r2SCAN run on Ta2AlC (space group No. 194), La diffusion by exchange with a vacancy, substitutional on the Al site, paired with V_Al finished: magnetic moment of La (at the transition state) = 0 μB, relaxation volume (at the transition state) = 14.3 Å³, shortest La-Ta distance (at the transition state) = 2.75 Å, shortest La-Al distance (at the transition state) = 3.06 Å
r2SCAN run on vanadium aluminium carbide (V2AlC) (space group No. 194), La diffusion by exchange with a vacancy, substitutional on the Al site, paired with V_Al finished: magnetic moment of La (in the lowest state) = 0 μB, relaxation volume (in the lowest state) = 11.2 Å³, shortest La-V distance (in the lowest state) = 2.45 Å, shortest La-Al distance (in the lowest state) = 2.90 Å